DFT results

Mg2Eu (space group P6/mmm) by MACE-MPA-0 (machine-learned potential) (remark: doubtful: it relaxed to a cell whose proportions differ from the given one's by over 8%) -> bulk modulus 24 GPa
Cs2PbZn2S4 (space group C2/m) by GGA-PBEsol -> directional harmonic mean hole mass ⟨1/mh*⟩⁻¹ 1.124 m_e